First-principles data

compound; space group; functional; N(E) within ~0.2 eV of E_F [states/eV per atom]
Sn7C; Pm; HSE12s; 0.138
trigonal HfTi₂S₅Se; P3m1; r2SCAN+D3(BJ)+SOC; 0.113
monoclinic SnZr₂Se₃Te₃; Cm; GGA-PBEsol; 0.293
rhombohedral CdAl₄N₄Te; R3m; r²SCAN; 0.129